Calculated properties

Calculations on substitutional silicon on the phosphorus site in Zn₂PBr (I4̄2d, no. 122) (substitution level 1/10) with r²SCAN yield a total spin moment m_s of the cell of 1 μB and a largest single-site spin moment (m_max) of 0.214 μB.
Calculations on a (110)-oriented surface of Zr₂Ni₂GeSb (I4̄2d, no. 122) (6.3 Å thick) with r²SCAN yield an E_vac − E_F of 4.14 eV.